DFT results

Task: estimate the SCAN result for CoNi5Ga2 (I4/mmm, #139).
Answer: net magnetization 0.39 Bohr magnetons per atom

Q: What does N12-SX give for thulium pyrosilicate (C2/m, #12) (remark: not the ground state)?
A: The net magnetization is 0.36 Bohr magnetons per atom.

Q: What does PBEsol give for Pt2NiAg (P4/mmm, #123)?
A: The net magnetization is 0.32 Bohr magnetons per atom.

Task: estimate the PBEsol+SOC result for ZrTiSn (I4/mmm).
Answer: net magnetization 0.15 Bohr magnetons per atom

Q: What does PBEsol give for KMnSbI6 (P312, #149)?
A: The net magnetization is 0.56 Bohr magnetons per atom.

Q: What does PBEsol give for CoNi4 (I4/m, #87)?
A: The net magnetization is 0.83 Bohr magnetons per atom.

Task: estimate the PBEsol+U result for Sr2UNiO6 (Fm-3m).
Answer: net magnetization 0.20 Bohr magnetons per atom

Task: estimate the EV93 result for TbZn3 (Pnma, #62).
Answer: net magnetization 1.54 Bohr magnetons per atom